At the PBE+D3(BJ) level, ZrTi<sub>3</sub>N<sub>4</sub>Cl<sub>4</sub> in Cmm2 shows a density of 3.466 g/cm³, a mean distance to the nearest neighbour of 2.163 Å, a lattice constant a of 6.647 Å, a lattice constant b of 7.953 Å and a lattice constant c of 7.843 Å. At the PBE level, SnSiC<sub>2</sub> in P3m1 shows a hole mass (harmonic mean over directions) of 0.516 m_e. According to PBEsol, a sheet of BiSbSe2Te (+2% biaxial strain in its plane) has a lowest optical phonon at the zone centre (negative if imaginary) of 46.34 cm⁻¹. According to revPBE, WNi<sub>2</sub>Al in Fm-3m has a density of states within about 0.2 eV of the Fermi level of 0.668 states/eV per atom and a mean Fermi velocity of 3.826 10⁵ m/s.